m-HfO2 (100) slab in vacuum (P21/c, 6 cation layers), adsorbate density 2 NH3/27 Å² on each face by r²SCAN+rVV10 (remark: not checked against measurements) => mean metal–ligand bond length of surface NH3 species attached to 1 metal centre 2.32 angstrom, mean net Bader charge of NH3 attached to 1 cation at the surface 0.05 e, mean bond distance from surface O to its 2 nearest-neighbor cations 2.04 angstrom, average q_Bader of surface O bound to 2 cations -1.29 e, mean bond distance from surface O to its 4 nearest-neighbor cations 2.22 angstrom, average q_Bader of surface O bound to 4 cations -1.36 e
a free-standing (100) film of 6 cation layers cut from monoclinic (P21/c) ZrO2, with 1 NH3 taken up on each face per 28 Å² cell by r²SCAN+rVV10 (remark: not checked against measurements) => mean metal–ligand bond length of surface NH3 species attached to 1 metal centre 2.36 angstrom, mean net Bader charge of NH3 attached to 1 cation at the surface 0.07 e, mean bond distance from surface O to its 2 nearest-neighbor cations 2.00 angstrom, average q_Bader of surface O bound to 2 cations -1.25 e, mean bond distance from surface O to its 4 nearest-neighbor cations 2.24 angstrom, average q_Bader of surface O bound to 4 cations -1.38 e